Calculated properties

## Mg2LaWO6 in R3
SevenNet-0 (machine-learned potential) results
atomic volume: 12.3 Å³ per atom

## lead vanadium sulfide (PbVS₃) in Cmc2₁, lattice parameters set to BaVS₃ values
WC results
electronic DOS in a window of about ±0.2 eV centered on the Fermi energy: 0.441 states/eV per atom
spin polarization near the Fermi level: 69.67 %
largest on-site spin moment: 0.702 μ_B

## ZrIr2Pd in P4/mmm
DFT-PBEsol results
remark: without LO-TO splitting
highest optical phonon frequency at Γ: 217 cm^-1

## Ta-Rh-In compound Ta₂Rh₂In in I4/mmm
r2SCAN+D3(BJ)-ATM results
atomic volume: 16.7 Å³ per atom

## Sr-Ga-Sn compound Sr₅Ga₅Sn in P-6m2
DFT-PBEsol results
formation energy per atom: -0.52 eV/atom

## tin lead silicide (Sn₃Pb₂Si₃) in P3m1
DFT-HSE06 results
formation energy per atom: 0.29 eV/atom

## Al₃AsInP₂Sb in Cm, biaxially strained by -2% in the (100) plane
DFT-r2SCAN results
m_h* (harmonic average over directions): 0.263 mₑ
ΔE vs. the undeformed cell: 10.05 meV atom⁻¹
mean in-plane stress σ_∥ (positive = tensile): -3.391 GPa

## Pt-Fe-Co compound Pt₂FeCo in Imm2
DFT (LDA) results
electronic DOS in a window of about ±0.2 eV centered on the Fermi energy: 1.115 states/eV per atom
⟨v_F⟩: 2.440 10⁵ m/s
spin polarization near the Fermi level: -45.60 %
largest on-site spin moment: 2.790 μ_B
magnetocrystalline anisotropy energy (positive for an easy axis): -0.685 meV atom⁻¹
magnetocrystalline anisotropy energy per unit volume (positive values favor an easy axis): -8.515 MJ/m³

## Al-In compound AlIn in Fdd2
WC results
remark: doubtful: it includes the strain energy of another functional's geometry
ΔE relative to the Pmma configuration: -14.77 meV atom⁻¹

## gallium aluminum nitride (Ga₂AlN₃) in P3m1, biaxially strained by +1% in the (0001) plane
DFT-PBEsol results
atomic volume: 11.3 Å³ per atom

## Rh2CoAs in I4/mmm
DFT-r2SCAN results
remark: without LO-TO splitting
highest optical phonon frequency at Γ: 251 cm^-1

## FeCo10Ni in Pmm2, at 5 GPa
PET-OMat-S (machine-learned potential) results
atomic volume: 10.0 Å³ per atom

## Kr in Im-3m
PET-OMat-S+D3(BJ) (machine-learned potential) results
atomic volume: 52.2 Å³ per atom

## Lu-Ir-Al compound LuIrAl in P-62m, biaxially strained by -2.4% in the (0001) plane
DFT-PBEsol results
atomic volume: 17.8 Å³ per atom

## CN₄Ta₃W₂ in P3m1
r2SCAN+SOC results
formation energy per atom: -0.82 eV/atom

## GaInSeTe in P-6m2
HSE06+D3(BJ) results
atomic volume: 28.2 Å³ per atom

## B2 AlIr, biaxially strained by +1.5% in the (111) plane, cell otherwise fixed
DFT-HSE06 results
remark: doubtful
⟨v_F⟩: 6.166 10⁵ m/s

## Cu2Cr3NbS8 in R-3m
DFT-HSE06 results
largest on-site spin moment: 2.961 μ_B

## Ca5MgTe5S in Cm
PET-MAD-S 1.6+D3(BJ) (machine-learned potential) results
atomic volume: 29.3 Å³ per atom

## Pt-Al compound Pt₇Al in Fm-3m, [111] axis strained uniaxially by +1%
r2SCAN+SOC results
atomic volume: 15.1 Å³ per atom

## barium calcium oxide (BaCa₃O₄) in Cmmm
SevenNet-0 (machine-learned potential) results
formation energy per atom: -2.77 eV/atom

## tungsten sulfide (WS₂) in P-6m2, under an applied pressure of 1 GPa
HSE06+D3 results
a-axis length: 3.135 Å
c-axis lattice parameter: 18.98 Å
ρ: 7.646 g/cm^3
mean nearest-neighbor separation: 2.388 Å
shortest W nearest-neighbour distance: 2.388 Å
distance from tungsten to the furthest atom in its first coordination sphere: 2.388 Å
experiment: WS2 (P63/mmc) at ambient pressure: density 7.73 g/cm³

## scandium hafnium nitride (Sc₅HfN₆) in C2/m, [100] axis strained uniaxially by -1.5%
DFT-r2SCAN results
calculated electronic band gap: 0.00 eV

## rhodium palladium phosphide (RhPdP) in P4/nmm
SCAN+rVV10 results
atomic volume: 14.1 Å³ per atom

## Pd-Zn-Ag compound Pd₄ZnAg₂ in Immm
DFT-HSE06 results
calculated electronic band gap: 0.00 eV

## CH₄N₂Te in Pnma
TASK results
remark: doubtful
m_h* (harmonic average over directions): 1.653 mₑ

## Sc2PbSb in Cmcm
DFT-PBEsol results
θ_D from elastic constants: 243.2 K

## barium sulfide (BaS₆) in C2/c
HSE12s results
calculated smallest direct gap: 1.824 eV

## Sc2P2Se3Te3 in Pm, at 4 GPa
DFT-PBEsol results
atomic volume: 22.2 Å³ per atom

## hafnium zirconium nitride (Hf₂Zr₃N₄) in P-3m1
DFT-r2SCAN results
a-axis length: 3.220 Å
c-axis lattice parameter: 13.21 Å
ρ: 9.609 g/cm^3
mean nearest-neighbor separation: 2.266 Å

## strontium nickel oxide (Sr₃NiO₄) in Pm-3m
MACE-MPA-0 (machine-learned potential) results
remark: not the ground state
lowest zone-centre optic mode frequency (negative when imaginary): -230.1 cm^-1

## cesium mercury thallium chloride (CsHgTlCl₆) in P312, [11-20] axis strained uniaxially by +1%
DFT-HSE06 results
calculated electronic band gap: 3.37 eV